According to r²SCAN, a Ga_{B} center in c-boron nitride has a nearest-neighbour Ga–N distance, charge state 0 of 1.79 angstrom and a displacement of Ga from the lattice site in charge state 0 of 0.00 angstrom.